Computed values

Zr6GeP2 (P-62m) by r²SCAN -> interband part of Im ε(ω) at a photon energy of 0.5 eV 38, interband part of Im ε(ω) at a photon energy of 0.75 eV 35, interband part of Im ε(ω) at a photon energy of 1 eV 37, interband part of Im ε(ω) at a photon energy of 1.25 eV 36, interband part of Im ε(ω) at a photon energy of 1.5 eV 39, interband part of Im ε(ω) at a photon energy of 2 eV 28
YMgAu2Ga2 (P-3m1) by r²SCAN -> interband part of Im ε(ω) at a photon energy of 3 eV 12, interband part of Im ε(ω) at a photon energy of 5 eV 7.4
ScZr2Pt9 (P4/mmm) by r²SCAN -> interband part of Im ε(ω) at a photon energy of 0.5 eV 9.3, interband part of Im ε(ω) at a photon energy of 0.75 eV 18, interband part of Im ε(ω) at a photon energy of 1 eV 13, interband part of Im ε(ω) at a photon energy of 1.25 eV 16, interband part of Im ε(ω) at a photon energy of 1.5 eV 23, interband part of Im ε(ω) at a photon energy of 2 eV 33
Sc4RuAl3 (P4/mmm) by r²SCAN -> interband part of Im ε(ω) at a photon energy of 3 eV 18, interband part of Im ε(ω) at a photon energy of 5 eV 7.9